HLE16 predicts that a two-dimensional (2D) nanosheet of manganese platinum selenide MnPt2Se6 [C2/m] (layer number N = 1) has a maximum local spin moment of 4.027 Bohr magnetons.
MGGAC predicts that a fergusonite TbTaO4(010) slab (10.9 Å thin film) has a maximum local spin moment of 5.837 Bohr magnetons.
PBEsol+U gives the lead iron hafnium oxide PbFe2HfO6 [Amm2] (remark: not the ground state) a maximum local spin moment of 4.229 Bohr magnetons.
BEEF-vdW predicts that a Sb_Se center (site 2 of 4) in Ag1 B1 Se2 [P1] (1 of 16 replaced) (remark: doubtful: differences from other cells or methods may come from unequal k-meshes, smearings or other settings) has a maximum local spin moment of 0.252 Bohr magnetons.
DFT-PBEsol gives the sodium lanthanum iron oxide NaLa2FeO6 [R-3] a maximum local spin moment of 2.260 Bohr magnetons.
DFT-r2SCAN gives the sodium thallium manganese chloride NaTl2MnCl6 [I4/m] a maximum local spin moment of 3.733 Bohr magnetons.
DFT-r2SCAN predicts that Co substituting for Ag in AgInTe2 [I-42d] (1 in 8) has a maximum local spin moment of 2.021 Bohr magnetons.
DFT (LDA) predicts that the rubidium chromium selenide RbCrSe2 [R3m] has a maximum local spin moment of 3.235 Bohr magnetons.
DFT-r2SCAN predicts that tavorite-type LiCoSO4F has a maximum local spin moment of 2.669 Bohr magnetons.
DFT-PBEsol gives the (100) face of uranium iridium germanide UIr2Ge2 [P4/nmm] (6.2 Å thin film) (remark: not the ground state; doubtful: the result may have an error that comes from the set-up or the analysis) a maximum local spin moment of 2.056 Bohr magnetons.
mBEEF gives RbCrS2O8 [P-3] a maximum local spin moment of 2.897 Bohr magnetons.
DFT-r2SCAN gives intermetallic CeNiBi [F-43m] a maximum local spin moment of 0.697 Bohr magnetons.
DFT-PBEsol gives Np1 O1 Se1 [P4/nmm] a maximum local spin moment of 2.700 Bohr magnetons.
MS1 predicts that the gadolinium gallium oxide GdGa3O6 [C2/m] has a maximum local spin moment of 6.819 Bohr magnetons.
DFT-PBEsol predicts that the (001) face of francium vanadium telluride FrVTe2 [C2/c] (5.6 Å thin film) has a maximum local spin moment of 1.974 Bohr magnetons.
DFT-PBEsol gives Ba1 Co1 O8 S1 Se1 [Cm] a maximum local spin moment of 2.563 Bohr magnetons.